Calculated properties

compound, space group, functional, "relative energy ΔE of the lowest-energy competitor found (crystal = 0, both optimised only with a machine-learning force field) [meV atom⁻¹]"
LuSbO₄, "P2/c, #13", the learned potential PET-MAD, 14